DFT results

## amorphous HfO2 bearing 6.7 OH groups per square nanometer, Cl atom (bonded to Mo; accepting an H bond from O) of intact adsorbed MoO2Cl2, adsorbed at a surface density of 0.84 × 10¹⁴ per cm²
PBEsol ΔSCF on r2SCAN+rVV10 geometries results
remark: not checked against measurements; one small patch, and a learned potential made the glass
Cl 2p3/2 binding energy shift relative to Cl bonded to Mo in gas-phase MoO2Cl2: -3.39 eV

## clean α-Al2O3(0001) surface, Cl atom (bonded to Al of the surface; Cl-surface Al 2.12 Å) of reacted SiH2Cl2 (split into SiH2 (on O) and 2 × Cl (on Al)), adsorbed at a surface density of 0.73 × 10¹⁴ per cm²
PBEsol ΔSCF on r2SCAN+rVV10 geometries results
remark: not checked against measurements; other products may be lower
Cl 2p3/2 binding energy shift relative to Cl bonded to Si in gas-phase SiH2Cl2: -2.97 eV

## α-cristobalite SiO2(101) with 4.9 single silanols per nm², Cl atom (bonded to Ta; Cl-Ta 2.25 Å) of intact adsorbed TaCl5, coverage 0.61 per nm²
r2SCAN ΔSCF on r2SCAN+rVV10 geometries results
remark: not checked against measurements
E_B(Cl 2p3/2) − E_B(Cl 2p3/2 of gaseous TaCl5, site bonded to Ta at 2.27 Å): -0.92 eV
initial-state part of the Cl 2p3/2 shift (relative to Cl bonded to Ta in gaseous TaCl5, 2.27 Å from its heavy neighbour): -0.24 eV
final-state (screening) part of the Cl 2p3/2 shift (relative to Cl bonded to Ta in gaseous TaCl5, 2.27 Å from its heavy neighbour): -0.68 eV

## clean Mo(110) surface, Cl atom (in Cl4Ta; bonded to Ta, and to Mo of the surface; one of 2 alike) of the adsorbed product of the step TaCl5 → TaCl4* + Cl*, adsorbed at a surface density of 0.89 × 10¹⁴ per cm²
RPBE ΔSCF on r2SCAN+rVV10 geometries results
remark: not checked against measurements; the product may have lower forms
ΔE_B(Cl 2p3/2) vs. the mean for inequivalent Ta-bound Cl in TaCl5(g) after adding the work function Φ of the adsorbate-free surface: -2.30 eV

## Si(100)-(2×1) with every dimer capped by one OH and one H, the OH groups aligned on one side of the row, Cl atom (in Cl2MoO2; bonded to Mo; accepting an H bond from O; one of 2 alike) of reacted MoO2Cl2 (inserted into a surface Si-Si bond), adsorbed at a surface density of 0.85 × 10¹⁴ per cm²
HSE06 ΔSCF on r2SCAN+rVV10 geometries results
remark: not checked against measurements; other products may be lower; less sure, as electrons probably drifted into a level that the hole pulls down
Cl 2p3/2 binding energy shift relative to Cl bonded to Mo in gas-phase MoO2Cl2: -3.54 eV

## Ir(111)-(2×2)-O (θ = 1/4, fcc sites), Cl atom (bonded to H, and to Ir of the surface; donating an H bond to O) of intact adsorbed HCl, adsorbed at a surface density of 0.98 × 10¹⁴ per cm²
PBEsol ΔSCF on r2SCAN+rVV10 geometries results
remark: not checked against measurements; at best metastable, as a reacted form is lower
Cl 2p3/2 core-level shift (CLS) from Cl bound to H in gas-phase HCl after conversion to the vacuum scale by adding the adsorbate-free surface's work function: -1.54 eV

## clean Ru(0001) surface, Cl atom (bonded to Mo, and to 2 Ru of the surface; one of 2 alike) of intact adsorbed MoCl5, adsorbed at a surface density of 0.99 × 10¹⁴ per cm²
PBEsol ΔSCF on r2SCAN+rVV10 geometries results
remark: not checked against measurements
Cl 2p3/2 core-level shift (CLS) from Cl bound to H in gas-phase HCl after conversion to the vacuum scale by adding the adsorbate-free surface's work function: -3.27 eV